optPBE-vdW predicts that CaPb2SnTe4 in P2/m has a formation energy of -0.72 eV/atom.

r²SCAN gives hexagonal TiWPt6 in P-6m2 a formation energy of -0.58 eV/atom.

r²SCAN+SOC gives WV3C4 in Pmm2 a formation energy of -0.17 eV/atom.

r²SCAN gives tetragonal Mg2Zn3Se5 in I4/mmm a formation energy of -0.89 eV/atom.

PBEsol predicts that rhombohedral Li2TlBiBr6 in R-3 has a formation energy of -1.21 eV/atom.

PBEsol predicts that TaNb5N6 in P-6 has a formation energy of -1.33 eV/atom.

HSE06 gives Sc3Pd2Ni in P4/mmm a formation energy of -0.87 eV/atom.

PET-OMat-S (machine-learned potential) gives rhombohedral BaPtGa2 in R-3m a formation energy of -0.66 eV/atom.

r²SCAN+rVV10 gives KTlPbI4 in Cm (remark: doubtful: it includes the strain energy of another functional's geometry) a formation energy of -1.21 eV/atom.

HSE06 gives hexagonal ZnCo3Ge2 in P6/mmm (remark: doubtful: it includes the strain energy of another functional's geometry) a formation energy of -0.03 eV/atom.

rev-vdW-DF2 gives tetragonal Y3Zn2Al in P4/mmm (remark: doubtful: it includes the strain energy of another functional's geometry) a formation energy of -0.42 eV/atom.

r²SCAN+rVV10 gives orthorhombic SbAsS2F2 in Pmn21 a formation energy of -1.12 eV/atom.

optB86b-vdW gives Ba2AgSi in R3m a formation energy of -0.31 eV/atom.

r²SCAN predicts that rhombohedral Sr3CaN2F2 in R-3m has a formation energy of -2.11 eV/atom.

MS-PBEl gives cubic ZrNiCuAl in F-43m a formation energy of -0.53 eV/atom.

AM05 gives tetragonal CsKHgO2 in I4mm a formation energy of -1.11 eV/atom.